DFT results

1. Bi1 In3 O7 (Cmcm): SevenNet-0 (machine-learned potential) energy of formation -1.28 eV per atom
2. As1 Cl1 S1 (P3m1): rVV10 volume 23.1 Å³ per atom
3. As1 Ca1 Mg2 N1 (P4/mmm): DFT-PBEsol elastic constant C44 58.23 GPa, Poisson's ratio (Hill average) 0.177, longitudinal speed of sound in a polycrystal 6.933 km/s, transverse speed of sound in a polycrystal 4.344 km/s, elastic Debye temperature 555.0 K
4. Ti3VC2As2 (P3m1): r2SCAN+D3(BJ)+SOC volume 12.6 Å³ per atom
5. Zr2PdAu3Al2 (P3m1): DFT-HSE06 calculated band gap 0.00 eV
6. ordered SrAg2GaSn0.5Si0.5 (C2): DFT-r2SCAN (remark: doubtful: the cell and its end members may not have kept one structure) energy of mixing from SrAg2GaSn and SrAg2GaSi in the Imm2 structure -3.264 meV/atom
7. rock-salt zinc monoselenide, +3% (001) biaxial strain: mBEEF density of states within about 0.2 eV of the Fermi level 0.287 states/eV per atom, mean Fermi velocity 3.806 10⁵ m/s, energy relative to the unstrained cell 12.35 meV/atom, mean in-plane stress, positive in tension 3.367 GPa
8. SrPb3S4 (Cmmm): PET-OMat-S (machine-learned potential) volume 27.4 Å³ per atom
9. ordered Ti0.5Zr0.5Mo2 (F-43m): EV93 density of states within about 0.2 eV of the Fermi level 0.574 states/eV per atom
10. Ir2 Ru1 Si2 (P-3m1): DFT-PBEsol elastic constant C33 321.9 GPa, elastic constant C44 128.0 GPa, Drude plasma energy (mean over directions) 6.145 eV, Drude plasma energy (in the basal plane) 6.629 eV, Drude plasma energy (along c) 5.040 eV, resistivity times mean free path, ρλ (mean over directions) 9.284 10⁻¹⁶ Ω m²
11. Au3 B1 Mg1 (Amm2): HISS volume 16.4 Å³ per atom
12. Si2CGe (I-42d), -2.25% biaxial strain in the (001) plane: r2SCAN0 calculated smallest direct gap 2.143 eV
13. C3 F1 La2 Li1 O9 (P-6m2): HISS calculated smallest direct gap 6.892 eV
14. Br4 In1 Na1 Tl2 (P2/m): PET-MAD-S 1.6 (machine-learned potential) bulk modulus 20 GPa
15. gallium(III) arsenate (I-4): DFT-HSE06 calculated smallest direct gap 5.911 eV
16. K1 Rh1 Se2 (P-3m1): DFT-PBEsol hole mass (harmonic mean over directions) 1.293 m_e, shear modulus (Hill average) 30.87 GPa, Young's modulus (Hill average) 78.79 GPa, elastic constant C11 115.0 GPa, elastic constant C12 42.93 GPa
17. La3 Mg1 Y2 (P4/mmm), -1.5% [110] uniaxial strain: OFR2 volume 32.9 Å³ per atom
18. ordered NaIn0.5Ga0.5Te2 (I-42m): DFT-r2SCAN calculated band gap 0.81 eV
19. Be4 O1 Se3 (P-43m): DFT-HSE06 volume 14.0 Å³ per atom
20. Ir1 Rh1 W2 (P4/mmm): PET-OMat-S (machine-learned potential) lowest optical phonon at the zone centre (negative if imaginary) 108.6 cm⁻¹
21. Ag1 Cl4 Cs5 (I4/mmm), +1.6% [001] uniaxial strain: DFT-PBEsol volume 43.1 Å³ per atom
22. Mg1 Sr2 Te3 (P-3m1): DFT-PBEsol volume 32.4 Å³ per atom
23. Cu1 Li2 Rb1 S2 (I4/mmm): v2-sregTM (remark: doubtful) mean electron mass 0.46 electron masses
24. AuCd-type NbPt: LDA (VWN) density of states within about 0.2 eV of the Fermi level 0.860 states/eV per atom, mean Fermi velocity 4.046 10⁵ m/s
25. Al4 Ru3 Zn1 (Pmmm): r2SCAN+SOC volume 13.5 Å³ per atom
26. B1 Ga1 P2 (P3m1), -3% (0001) biaxial strain: DFT-PBEsol energy relative to the unstrained cell 23.11 meV/atom, mean in-plane stress, positive in tension -8.357 GPa
27. Be3 Hg1 S2 Se2 (Pmm2), -0.8% (001) biaxial strain: DFT-PBEsol (remark: without LO-TO splitting) top optical phonon 602 cm⁻¹
28. ordered YCuGe0.5Sn0.5 (P3m1): PET-OMAD-S (machine-learned potential) (remark: without LO-TO splitting) top optical phonon 212 cm⁻¹
29. Ag2 La1 Se6 Sr2 Y1 (Cm): DFT-PBEsol bulk modulus 52 GPa
30. N2 O1 Ti2 (I4/mmm): DFT-HSE06 calculated smallest direct gap 2.146 eV
31. Ca4SnGeP4 (Cm): DFT-r2SCAN density 3.357 g/cm³, mean distance to the nearest neighbour 2.654 Å, lattice constant a 19.36 Å, lattice constant b 3.865 Å, lattice constant c 6.287 Å, β of the conventional cell 90.65 °
32. C2 In1 Sc4 Si1 (P-6m2), lattice parameters set to Sc4InGeC2 values: HSE12s calculated band gap 0.00 eV